Experiment gives Sn (phase not stated) a work function of 4.42 eV (polycrystal, not well substantiated, contact potential difference).
Q: What does r²SCAN give for the (11-20) surface of hcp Sn (P63/mmc) (8.4 Å film)?
A: The work function is 4.1 eV.

Q: What does r²SCAN give for Mg$_5$Pt$_2$(001) (C2/c, monoclinic) (7.5 Å slab)?
A: The nearest-neighbor distance averaged over all atoms is 2.606 Å, the distance between the top and bottom atomic planes of the slab is 5.964 Å and the separation of the closest pair of atoms is 2.485 Å.